Calculated properties

ωB97X-D3(BJ) gives WOF4 + GeH4 → WH(O)F3 + GeH3F (gas-phase ligand exchange) an entropy of activation at 298 K and 1 bar (singlet pathway, from separated reactants) of -140.3 J/(mol K) and a ZPE contribution to ΔH‡ relative to the separated reactants on the singlet surface of 6.6 kJ/mol. ωB97X-D3(BJ) gives the gas-phase oxidative addition Ru(Me-amd)2(CO) + CH3CH2I → Ru(Me-amd)2(C2H5)I(CO) (Me-amd: N,N'-dimethylacetamidinate) an entropy of activation at 298 K and 1 bar (singlet pathway, from separated reactants) of -208.4 J/(mol K) and a ZPE contribution to ΔH‡ relative to the separated reactants on the singlet surface of 5.0 kJ/mol. ωB97X-D3(BJ) predicts that the reaction of SiHCl2OH with H2O to form SiCl2(OH)2 and H2 in the gas phase has an entropy of activation at 298 K and 1 bar (singlet pathway, from separated reactants) of -157.2 J/(mol K) and a ZPE contribution to ΔH‡ relative to the separated reactants on the singlet surface of 0.6 kJ/mol. ωB97X-D3(BJ) gives the gas-phase abstraction Rh(C2H4)2(acac) + O → Rh(CH3C(O)CHC(CH2)O)(C2H4)2 + OH (acac: acetylacetonate) a transition-state entropy relative to the separated reactants at 298 K and 1 bar for the triplet pathway of -111.3 J/(mol K) and a zero-point energy contribution to the activation enthalpy relative to the separated reactants on the triplet pathway of -15.8 kJ/mol.